According to r2SCAN meta-GGA, BaSb2O6 (space group P-31m) has an energy of formation of -2.08 eV/atom.
According to r2SCAN meta-GGA, CuSr (space group P6<sub>3</sub>/mmc, hexagonal) has an energy of formation of -0.08 eV/atom.
At the r2SCAN meta-GGA level, Al<sub>5</sub>Fe (space group I4/mcm, tetragonal) shows an energy of formation of -0.10 eV/atom.
At the rev-vdW-DF2 level, BiSbSe<sub>2</sub>Te (space group R3m, rhombohedral) shows an energy of formation of -0.27 eV/atom.
According to r2SCAN meta-GGA, CsCu<sub>3</sub>Te<sub>3</sub> (space group Cmcm, orthorhombic) has an energy of formation of -0.39 eV/atom.
At the r²SCAN+rVV10 level, PtTl<sub>2</sub> (space group I4/mcm, tetragonal) shows an energy of formation of -0.11 eV/atom.
According to r2SCAN meta-GGA, rock-salt YSe (space group Fm-3m) (no spin) has an energy of formation of -2.01 eV/atom.
At the r²SCAN+rVV10 level, SSe<sub>2</sub>Tl<sub>2</sub> (space group P2<sub>1</sub>/c, monoclinic) shows an energy of formation of -0.20 eV/atom.
According to r2SCAN meta-GGA, B<sub>2</sub>Co<sub>2</sub>Hf (space group I4/mmm, tetragonal) has an energy of formation of -0.63 eV/atom.
At the DFT (PBEsol) level, Ge<sub>3</sub>LaPt<sub>5</sub> (space group Cmcm, orthorhombic) shows an energy of formation of -0.68 eV/atom.
According to r2SCAN meta-GGA, Ge<sub>2</sub>Y (space group Cmmm, orthorhombic) has an energy of formation of -0.61 eV/atom.
According to r2SCAN meta-GGA, CaPt5Si12 (space group C2/m) has an energy of formation of -0.48 eV/atom.
According to r2SCAN meta-GGA, CuGaLi (space group P6<sub>3</sub>/mmc, hexagonal) has an energy of formation of -0.23 eV/atom.
At the r2SCAN meta-GGA level, Be<sub>15</sub>InP<sub>32</sub>Sn<sub>16</sub> (space group P-4, tetragonal) shows an energy of formation of -0.27 eV/atom.
At the r2SCAN meta-GGA level, CSc<sub>3</sub> (space group P-3m1, trigonal) shows an energy of formation of -0.41 eV/atom.
According to r2SCAN meta-GGA, NiPd (space group R-3m, rhombohedral) has an energy of formation of 0.03 eV/atom.